First-principles data

[RPBE//rev-vdW-DF2] oxygen adatom on oxygen-precovered molybdenum (110) (9.1 × 10¹⁴ preadsorbed atoms/cm²), 1.75 nm² surface supercell (remark: the same calculation in rev-vdW-DF2 missed its lab check on clean surfaces; the clean surface's cell may differ in width): shift in adsorption energy vs. the clean surface (positive if weaker) = 0.54 eV
[optB88-vdW//rev-vdW-DF2] atomic H adsorbed on Ru(0001) precovered with 12.6 O per nm², 1.59 nm² cell (remark: the same calculation in rev-vdW-DF2 missed its lab check on clean surfaces; the clean surface's cell may differ in width): shift in adsorption energy vs. the clean surface (positive if weaker) = 0.51 eV